Simulation summary

compound  system  method  remark  result
NH3-assisted hydrolysis of the Ge-H bond in Ge(GeH3)3-H, a Ge cluster model, in water  with 3 extra water molecules treated explicitly, 1 mol L⁻¹ etchant, direct pathway involving no adduct  PBE0-D3(BJ)/SMD//B3LYP-D4  this method missed its lab check; the change with temperature is unreliable; ωB97M-V's barriers for Ge and SiGe are far above those from measured etch rates  common logarithm of the transition-state theory (TST) rate per bond per second in 1 molar etchant at 80 °C -8.8
breaking of the Al-N bond in a cluster model of AlN, Al(OH)F(H2O)-NHAl(OH)2(H2O), on reaction with H3PO4 in the aqueous phase  pathway with the entering group first bound to the metal, at 1 M etchant with 3 more explicit waters  PBE0-D3(BJ)/SMD//B3LYP-D4  this method missed its lab check; the change with temperature is unreliable; rough, as its top isn't a saddle; the metal has fewer neighbors than in many solids, so may react far more easily than its film; the metal may hold too few waters; ωB97M-V's barriers on metals are below measured ones; forms with a further bridge, which can be much lower, were left out  common logarithm of the transition-state theory (TST) rate per bond per second in 1 molar etchant at 80 °C 3.9; common logarithm of the transition-state theory (TST) rate per bond per second in 1 molar etchant at 160 °C 5.7
the aqueous cleavage of the Sc-O bond of Sc(OH)F(H2O)-OSc(OH)2(H2O) (a cluster model of Sc2O3) by HF with H3O⁺  3 further explicit waters, etchant at 1 mol/L, its parts already together, a path on which the metal first binds the new group  ωB97M-V/C-PCM//B3LYP-D4  this method missed its lab check; the change with temperature is unreliable; another path, with a much lower barrier, may be taken instead; the metal has fewer neighbors than in many solids, so may react far more easily than its film; the metal may hold too few waters; ωB97M-V's barriers on metals are below measured ones; forms with a further bridge, which can be much lower, were left out  decadic logarithm of the Eyring–Polanyi rate per bond in s⁻¹ at 80 °C with the pre-formed etchant complex at 1 mol dm⁻³ 7.3
bond-breaking attack by aqueous H2O2, whose O–O bond stays intact, on the Sn–O bond of the Sn-silicate model cluster SnF3–OSi(OH)3  pathway with the entering group first bound to the metal, at 1 M etchant with 3 more explicit waters  PBE0-D3(BJ)/SMD//B3LYP-D4  this method missed its lab check; the change with temperature is unreliable; the metal has fewer neighbors than in many solids, so may react far more easily than its film; the metal may hold too few waters; ωB97M-V's barriers on metals are below measured ones; forms with a further bridge, which can be much lower, were left out  common logarithm of the transition-state theory (TST) rate per bond per second in 1 molar etchant at 80 °C 2.5
Sn–O bond cleavage in Sn(OH)3-OSn(OH)3 (a cluster model of SnO2) by HF2⁻ in aqueous solution  pathway with the entering group first bound to the metal, at 1 M etchant with 6 more explicit waters  LC-ωPBE-D3(BJ)/SMD//B3LYP-D4  this method missed its lab check; the change with temperature is unreliable; the metal has fewer neighbors than in many solids, so may react far more easily than its film; the metal may hold too few waters; ωB97M-V's barriers on metals are below measured ones; forms with a further bridge, which can be much lower, were left out  common logarithm of the transition-state theory (TST) rate per bond per second in 1 molar etchant at 80 °C 4.2
F⁻-assisted reaction Si(OSiH3)2F-OSiH3 + H2O (aq, Si-O cleavage, SiO2 cluster model)  with 3 extra explicit water molecules and 1 M etchant, via an associative route  ωB97M-V/C-PCM//B3LYP-D4  this method missed its lab check; the change with temperature is unreliable  common logarithm of the transition-state theory (TST) rate per bond per second in 1 molar etchant at 80 °C 3.5
H3PO4-induced rupture of the Zn–O bond of Zn(OH)(H2O)2–OGa(OH)2(H2O) in aqueous medium (cluster representing an oxide of In, Ga, Zn or Sn, like IGZO or ITO)  pathway with the entering group first bound to the metal, at 1 M etchant with 3 more explicit waters  LC-ωPBE-D3(BJ)/SMD//B3LYP-D4  this method missed its lab check; the change with temperature is unreliable; the metal has fewer neighbors than in many solids, so may react far more easily than its film; the metal may hold too few waters; ωB97M-V's barriers on metals are below measured ones; forms with a further bridge, which can be much lower, were left out  common logarithm of the transition-state theory (TST) rate per bond per second in 1 molar etchant at 80 °C 9.1; common logarithm of the transition-state theory (TST) rate per bond per second in 1 molar etchant at 160 °C 9.5
Ti-O bond-breaking reaction in wet etching of Ti silicate by aqueous HCl (cluster model Ti(OH)3-OSi(OH)3)  with 3 extra waters treated explicitly, 1 mol L⁻¹ preassembled etchant, metal first coordinates the incoming group  PBE0-D3(BJ)/SMD//B3LYP-D4  this method missed its lab check; the change with temperature is unreliable; the metal has fewer neighbors than in many solids, so may react far more easily than its film; the metal may hold too few waters; ωB97M-V's barriers on metals are below measured ones; forms with a further bridge, which can be much lower, were left out  decadic logarithm of the Eyring–Polanyi rate per bond in s⁻¹ at 80 °C with the pre-formed etchant complex at 1 mol dm⁻³ 7.2
breaking of the Si-N bond by F⁻(aq) in silicon nitride modeled as the cluster Si(OH)3-NHSiH3  with 2 extra explicit water molecules and 1 M etchant, via an associative route  PBE0-D3(BJ)/SMD//B3LYP-D4  this method missed its lab check; the change with temperature is unreliable; ωB97M-V's Si-N barriers are far below those from measured etch rates  common logarithm of the transition-state theory (TST) rate per bond per second in 1 molar etchant at 80 °C 3.8
wet etching of the Si-C bond of SiF3-CH=CH2 by OH⁻ (cluster for a low-k film before or after plasma treatment)  with 3 extra explicit water molecules and 1 M etchant, via an associative route  DLPNO-CCSD(T)/CBS//B3LYP-D4 plus ωB97M-V/SMD solvation  this method missed its lab check; the change with temperature is unreliable  common logarithm of the transition-state theory (TST) rate per bond per second in 1 molar etchant at 80 °C -7.8
Si(OH)2-O Si-O bond of the ring Si(OH)2O(SiH2O) (a strained SiO2 cluster model) cleaved by HF with HCl in water  associative mechanism, 3 additional explicit waters, preformed etchant complex at 1 mol/L  r2SCAN-D4/SMD//B3LYP-D4  this method missed its lab check; the change with temperature is unreliable  decadic logarithm of the Eyring–Polanyi rate per bond in s⁻¹ at 80 °C with the pre-formed etchant complex at 1 mol dm⁻³ 7.9
breaking of the Ga-Sb bond in a cluster model of GaSb, GaCl2(H2O)-SbH2, on reaction with HBr in the aqueous phase  with 3 extra waters treated explicitly, 1 mol L⁻¹ preassembled etchant, metal first coordinates the incoming group  PBE0-D3(BJ)/SMD//B3LYP-D4  this method missed its lab check; the metal has fewer neighbors than in many solids, so may react far more easily than its film; the metal may hold too few waters; ωB97M-V's barriers on metals are below measured ones  decadic logarithm of the Eyring–Polanyi rate per bond in s⁻¹ at 25 °C with the pre-formed etchant complex at 1 mol dm⁻³ 0.4